{"formula": "H/Si(110) surface, H-covered everywhere but the reaction site", "case": "reaction Si3H8(g) → Si2H5* + SiH3* (dissociative adsorption) at two bonded surface atoms (bare Si and bare Si), periodic surface cell, 1.25 nm²", "xc": "RPBE//r2SCAN+rVV10", "remark": "not checked against measurements", "adsorption energy before reaction (negative if bound) [eV]": 0.24, "reaction energy (from the separated reactants to the product) [eV]": -1.37}
{"formula": "H-passivated Ge(110)", "case": "reaction BCl3(g) + H* → BCl2* + HCl(g) (exchange with a surface group; the two bonds swap partners) at a surface Ge atom, periodic surface cell, 1.36 nm²", "xc": "ωB97M-V//r2SCAN+rVV10 with a CCSD(T) cluster correction", "remark": "not checked against measurements", "adsorption energy before reaction (negative if bound) [eV]": -0.32, "reaction energy (from the separated reactants to the separated products) [eV]": 0.62, "reaction energy (from the separated reactants to the adsorbed products, before desorption) [eV]": 0.48, "desorption energy of the gaseous product [eV]": 0.14}
{"formula": "Si0.5Ge0.5(100), with OH on each dimer's Si and H on its Ge, on alternate sides of the row", "case": "reaction O-H* + MoO2Cl2 → O-MoO2Cl* + HCl (first ligand exchange), periodic surface cell, 1.22 nm²", "xc": "r2SCAN+rVV10", "remark": "not checked against measurements; one random arrangement of the alloy", "adsorption energy before reaction (negative if bound) [eV]": -0.89, "reaction energy (from the separated reactants to the separated products) [eV]": -0.46, "reaction energy (from the separated reactants to the adsorbed products, before desorption) [eV]": -0.87, "desorption energy of the gaseous product [eV]": 0.41}
{"formula": "α-cristobalite SiO2(101) with 2.4 -OSi(CH3)3 nm⁻² and 2.4 OH nm⁻²", "case": "etch step (*O)Si(CH3)3 + HBr(g) → (*O)SiBr(CH3)2 + CH4(g) (HBr replacing CH3), 1.63 nm^2 surface supercell", "xc": "ωB97M-V//r2SCAN+rVV10", "remark": "not checked against measurements", "adsorption energy before reaction (negative if bound) [eV]": -0.34, "reaction energy (from the separated reactants to the separated products) [eV]": -1.09, "reaction energy (from the separated reactants to the separated products, at the best site found) [eV]": -1.20, "reaction energy (from the separated reactants to the adsorbed products, before desorption) [eV]": -1.32, "desorption energy of the gaseous product [eV]": 0.23}
{"formula": "beta-Si3N4 (0001) surface, 6.0 NH2/nm² + 6.0 NH/nm²", "case": "reaction N-H* + MgCp2 → N-Mg(C5H5)* + CpH (first ligand exchange), periodic surface cell, 1.50 nm²", "xc": "r2SCAN+rVV10", "remark": "not checked against measurements", "adsorption energy before reaction (negative if bound) [eV]": -0.73, "reaction energy (from the separated reactants to the separated products) [eV]": 0.19, "reaction energy (from the separated reactants to the separated products, at the best site found) [eV]": -0.21, "reaction energy (from the separated reactants to the adsorbed products, before desorption) [eV]": 0.42}
{"formula": "fluorinated wurtzite ZnO(10-10) with 11.9 F/nm²", "case": "ligand transfer F* + Al(CH3)3 → CH3* + AlF(CH3)2, which hands CH3 to a top Zn atom (originally bonded to 4 F and 1 O; already with 1 CH3 in place of as many F; already 4.5 Å from its original site), 1.34 nm^2 surface supercell", "xc": "RPBE//r2SCAN+rVV10", "remark": "not checked against measurements; the surface is metastable, as it has a lower form", "adsorption energy before reaction (negative if bound) [eV]": -0.95, "reaction energy (from the separated reactants to the separated products) [eV]": -0.28, "reaction energy (from the separated reactants to the adsorbed products, before desorption) [eV]": -0.16, "desorption energy of the gaseous product [eV]": -0.12}
{"formula": "amorphous HfO2 with 6.7 OH per nm²", "case": "reaction O-H* + Ti(OiPr)4 → O-Ti(OiPr)3* + iPrOH (first ligand exchange), 1.19 nm² cell", "xc": "ωB97M-V//r2SCAN+rVV10", "remark": "not checked against measurements; one patch of a glass that a learned potential made", "adsorption energy before reaction (negative if bound) [eV]": -2.75, "reaction energy (from the separated reactants to the separated products) [eV]": -1.09, "reaction energy (from the separated reactants to the separated products, at the best site found) [eV]": -1.82, "reaction energy (from the separated reactants to the adsorbed products, before desorption) [eV]": -2.39, "desorption energy of the gaseous product [eV]": 1.30}
{"formula": "otherwise H-passivated C(111) diamond surface", "case": "reaction C2H4(g) → C2H4* (addition to dangling bonds; one C atom bonds to the bare site) at a bare C atom, next to an H-covered C atom, in-plane cell area 0.88 nm²", "xc": "HSE06-D3(BJ)//r2SCAN+rVV10", "remark": "not checked against measurements", "adsorption energy before reaction (negative if bound) [eV]": -0.21, "reaction energy (from the separated reactants to the product) [eV]": -0.68}
{"formula": "clean GaAs(110)", "case": "reaction SiH4(g) → SiH3* + H* (dissociative adsorption; SiH3 goes to the As atom and H to the Ga atom) at two top atoms that surface each other across a trough (bare Ga and bare As), 1.35 nm² cell", "xc": "RPBE//r2SCAN+rVV10", "remark": "not checked against measurements", "adsorption energy before reaction (negative if bound) [eV]": 0.15, "reaction energy (from the separated reactants to the product) [eV]": 0.37}
{"formula": "H-terminated Si(001)-(2×1) with a subsurface C neighbour (one atom, just below the reaction site)", "case": "reaction Si3H8(g) + H* → SiH3* + Si2H6(g) (exchange with a surface group; the molecule's Si atom gives one of its own H atoms to the leaving group, and takes the surface's) at a surface Si atom, periodic surface cell, 2.36 nm²", "xc": "RPBE//r2SCAN+rVV10", "remark": "not checked against measurements", "adsorption energy before reaction (negative if bound) [eV]": 0.45, "reaction energy (from the separated reactants to the separated products) [eV]": 0.06, "reaction energy (from the separated reactants to the adsorbed products, before desorption) [eV]": 0.27, "desorption energy of the gaseous product [eV]": -0.21}